MoIr in contact with AlN(000-1)
functional: r2SCAN
interface energy: 2.70 J/m²

Ni3Sn4 on AlGaAs2(110)
functional: r2SCAN
interface energy: 0.89 J/m²

Y in contact with β-Ga₂O₃(001)
functional: r2SCAN
interface energy: -6.40 J/m²

ScSi in contact with Si(001), with Er segregated at the interface
functional: r2SCAN
interface energy: 0.60 J/m²